Calculated properties

SiO2 on the polar faces of 4H-SiC, O atom (bonded to 2 Si at 1.62 to 1.63 Å with an angle of 145°; 3.5 Å from the defect's centre; 3.8 Å into the amorphous SiO2 from the interface at the Si face (0001) of 4H-SiC) at a Si dangling bond (backed by three O) (charge -1; 4.7 Å into the amorphous SiO2 from the interface at the Si face (0001) of 4H-SiC) in a stack
functional: HSE06 hybrid DFT
remark: one small model of the interface
intrinsic-atomic-orbital (IAO) charge of O (ground state): -0.92 e

HfO₂/SiO₂ on Si₀.₇₅Ge₀.₂₅(001) pseudomorphically strained to Si, O atom (bonded to 2 Si at 1.64 Å with an angle of 147°; 1.6 Å from the defect's centre; at the Si0.75Ge0.25/SiO2 interface at the channel's lower face) at a Si dangling bond (backed by two Ge and one O) (charge 0; spin moment 1 μB; 0.4 Å into the Si0.75Ge0.25 from the Si0.75Ge0.25/SiO2 interface at the channel's lower face) in a stack
functional: HSE06 hybrid DFT
remark: one small model of the interface; the alloy is an ordered stand-in
intrinsic-atomic-orbital (IAO) charge of O (ground state): -0.89 e

atomistic model 2 of SiO₂ on the (001) surface of silicon, O atom (bonded to 2 Si at 1.62 to 1.64 Å with an angle of 142°; 3.5 Å from the defect's centre; 1.4 Å into the amorphous SiO2 from the interface) at a Si dangling bond (backed by three Si, a model of the Pb1 centre) (charge +1; 1.4 Å into the Si from the interface) in a stack
functional: HSE06 hybrid DFT
remark: one small model of the interface
intrinsic-atomic-orbital (IAO) charge of O (ground state): -0.90 e

bilayer of a-Al₂O₃ on top of a-In₃GaZn₂O₈, O atom (bonded to 2 Al at 1.75 to 1.91 Å and 1 In at 2.21 Å; 2.5 Å from the defect's centre; 0.9 Å into the amorphous Al2O3 from the interface) at an O vacancy (charge 0; 0.1 Å into the amorphous In3GaZn2O8 from the interface) in a stack
functional: HSE06 hybrid DFT
remark: one small model of the interface; not converged with the cell's size
intrinsic-atomic-orbital (IAO) charge of O (ground state): -0.87 e